Calculated properties

Within B3LYP-D4/C-PCM, the first transition state in the aqueous cleavage of the Ge-O bond of GeCl2(OH)-OGeH3 (a cluster model of GeO2) by H2O2 (keeping its O-O bond) (3 further explicit waters, etchant at 1 mol/L, associative path; at this point: Ge-O forms and H transfer) is found to have a Ge-O distance (bond to the leaving group) of 1.786 Å, a magnitude of the imaginary frequency of 397 cm-1, a Ge-O distance (forming bond) of 2.096 Å and an angle between the forming bond and the bond to the leaving group of 84 degrees. the gas-phase dissociative ionization e⁻ + Se(SiMe3)F → Se(SiMe3)⁺ + F + 2 e⁻ was studied in CCSD(T)//ωB97X-D3(BJ) (remark: not checked against measurements), where its thermochemical threshold energy at 0 K equals 11.79 eV.